Calculated properties

With r²SCAN, we obtain for Se(As) in LaAuAsH in P3m1, trigonal (1 in 8) a unit-cell edge length a of 4.395 angstrom, a lattice constant c of 4.544 angstrom, a doped-site bond distance d_avg, averaged over the 3 nearest neighbours of 2.912 angstrom and a volume change per atom of 0.857 %.
With PBEsol+U, we obtain for Cu(i)^{0} in K2YSbS4 in P2/m, monoclinic (32-atom cell) a total magnetization of the cell of 1 μB and a largest single-site spin moment (m_max) of 0.206 μB.
Calculations on Ba2ZnIn in I4/mmm, tetragonal with MACE-MPA-0 (machine-learned potential) yield a Hill shear modulus of 16.83 GPa, an isotropic Young's modulus in the Voigt–Reuss–Hill (VRH) scheme of 41.50 GPa, a second-order elastic constant C11 of 42.39 GPa, a second-order elastic constant C12 of 17.65 GPa, a second-order elastic constant C44 of 20.68 GPa and a Voigt-Reuss-Hill Poisson ratio ν_VRH of 0.233.
Calculations on N(O) (next to 1 Hf and 2 Nb) in HfNb2VO8 in Cmmm, orthorhombic (1 in 16) with GGA-PBEsol yield a density of states within about 0.4 eV of the Fermi energy of 0.370 states/eV per atom, a spin polarisation in the vicinity of the Fermi level of 74.04 %, a total magnetization of the cell of 4.782 μB and a largest single-site spin moment (m_max) of 1.507 μB.
Calculations on SrCd2Ge2 (100) in I4/mmm, tetragonal (8.9 Å film) with HISS yield a work function φ of 3.37 eV.
Calculations on V(Si)^{0} in Mg2GeSiO6 in P21/c, monoclinic (40-atom cell) with r²SCAN yield a total magnetization of the cell of 4 μB and a largest single-site spin moment (m_max) of 0.558 μB.
With HISS, we obtain for Cs(i)^{0} in CsVS2O8 in P-3, trigonal (36-atom cell) (remark: doubtful) a computed largest energy gap near the Fermi level of 3.080 eV.
Calculations on a (010)-cut slab of CaZr5N6 (about 15 Å thick ({110} on the underlying cubic axes), with As for the outermost N) with HSE yield a density of states within about 0.2 eV of the Fermi energy of 0.305 states/eV per atom.
Calculations on MnSi2 in I4/mmm with OFR2 yield a net magnetization of 0.32 μB/atom.
Calculations on a 2D sheet of In4AlGa3S6Se2 with HSE06@PBE yield a CBM depth below vacuum of 3.89 eV.
With GGA-PBEsol, we obtain for Ca2ScCuO6 in Fm-3m, cubic a V/N of 11.3 Å³ per atom.
Calculations on Li4Ti4Pt4AlGa3 in I4mm, tetragonal with GGA-PBEsol (remark: doubtful: the cell and its end members may not have kept one structure) yield an energy relative to the composition-weighted average of LiTiPtGa and LiTiPtAl in their P4/nmm forms of 0.989 meV/atom.